Calculated properties

transition-state theory on r²SCAN+rVV10 predicts that the reaction [C6H4N3]* + Mo(CO)6 → [C6H4N3]Mo(CO)5* + CO at a full inhibitor layer of benzotriazole (bound by benzotriazole + OH* → C6H4N3* + H2O; 2.1 per nm²) on OH-terminated amorphous SiO2 (4.1 OH nm⁻²) (in-plane cell area 1.45 nm², pressure of the gas 10 Pa) (remark: not checked against measurements; an unconfirmed saddle; one patch of a glass that a learned potential made; the slab has a lower form; with estimated vibrations) has a log10(net TOF / s⁻¹) at 150 °C, without competing reactions of -11.2, a log10(net TOF / s⁻¹) at 250 °C, without competing reactions of -9.1 and a log10(net TOF / s⁻¹) at 350 °C, without competing reactions of -7.7.

transition-state theory on ωB97M-V//r²SCAN+rVV10 predicts that the reaction Ru(CO)3(tmm·H)* + H2 → RuH(CO)3(tmm·H)* + H* (with that H on an atom that held the fragment) on β-Si3N4(0001) with 6.0 OH and 6.0 NH per nm², carrying the product of O-H* + Ru(tmm)(CO)3 → O-Ru(CO)3(tmm·H)* (1.50 nm² cell, gas at 10 Pa) (remark: not checked against measurements; the product can fall back, so it assumes a further step that takes 1 s; the slab has a lower form; with estimated vibrations) has a log10(net TOF / s⁻¹) at 150 °C, without competing reactions of -9.0, a log10(net TOF / s⁻¹) at 250 °C, without competing reactions of -8.9, a log10(net TOF / s⁻¹) at 350 °C, without competing reactions of -8.8 and a log10(net TOF / s⁻¹) at 450 °C, without competing reactions of -8.7.